Computed values

[r2SCAN+rVV10] Pca2₁ Hf0.5Zr0.5O2 with 25% Ti on the cation sites, 0 GPa, one Hf12Zr12Ti8O64 quasirandom supercell, spatially uniform +P to −P switching, cross-plane oxygen motion through Pbcm (remark: not checked against measurements): ferroelectric switching barrier = 104.4 meV per formula unit, total energy change on polarization reversal with the dopant configuration frozen = -1.5 meV per formula unit, ½ΔP on switching, c-axis component = 72.3 μC/cm2
[PBEsol] Sc-doped wurtzite AlN with Sc on 16.7% of cation sites, (0001) film, +3% biaxial strain, Al40Sc8N48 SQS cell, homogeneous polarization switching via the h-BN-like structure (remark: not checked against measurements): ferroelectric switching barrier = 101.2 meV per formula unit, total energy change on polarization reversal with the dopant configuration frozen = 0.6 meV per formula unit
[LDA] Sc-doped wurtzite GaN with Sc on 41.7% of cation sites, zero stress, one Ga28Sc20N48 SQS supercell, best unconstrained minimum-energy path found for switching 48 f.u. (remark: not checked against measurements): ferroelectric switching barrier = 71.6 meV per formula unit
[HSE06 on r2SCAN+rVV10 geometries] GaN (wurtzite), Mg content 16.7% and Zr content 16.7% of cation sites, zero stress, one Ga32Mg8Zr8N48 SQS supercell, best unconstrained minimum-energy path found for switching 48 f.u. (remark: not checked against measurements): ferroelectric switching barrier = 82.5 meV per formula unit
[PBEsol] Pca2₁ ZrO2 with 6.25% Si on the cation sites, (001) epitaxial film, biaxial strain of -1%, alloy modelled by one Zr30Si2O64 SQS, spatially uniform switching via a tetragonal structure (remark: not checked against measurements): ferroelectric switching barrier = 31.1 meV per formula unit, total energy change on polarization reversal with the dopant configuration frozen = 17.4 meV per formula unit, ½ΔP on switching, c-axis component = 48.0 μC/cm2
[r²SCAN] Al0.67Sc0.33N (wurtzite), Ca content 2.08% and Hf content 2.08% of cation sites, fully relaxed, one Al30Sc16HfCaN48 SQS, uniform switching through the layered hexagonal (P6_3/mmc) structure (remark: not checked against measurements): ferroelectric switching barrier = 85.5 meV per formula unit, total energy change on polarization reversal with the dopant configuration frozen = 7.5 meV per formula unit, ½ΔP on switching, c-axis component = 107.6 μC/cm2
[r2SCAN+rVV10] polar orthorhombic (Pca21) Hf0.5Zr0.5O2 with Ca on 6.25% of the cation sites and W on 6.25% of the cation sites, stress-free, one quasi-random Hf14Zr14Ca2W2O64 cell, uniform polarization reversal with the polar and spacer layers swapping roles (remark: not checked against measurements): ferroelectric switching barrier = 38.8 meV per formula unit, total energy change on polarization reversal with the dopant configuration frozen = -4.4 meV per formula unit, ½ΔP on switching, c-axis component = 53.4 μC/cm2
[PBEsol] polar Pca2₁ ZrO2 containing Sc on 6.25% of cation sites together with compensating O-site vacancies on 1.56% of O sites, (111) epitaxial film, biaxial strain of +2%, alloy modelled by one Zr30Sc2O63 SQS, spatially uniform switching via a tetragonal structure (remark: not checked against measurements): ferroelectric switching barrier = 25.0 meV per formula unit, total energy change on polarization reversal with the dopant configuration frozen = 7.3 meV per formula unit, ½ΔP on switching, c-axis component = 44.7 μC/cm2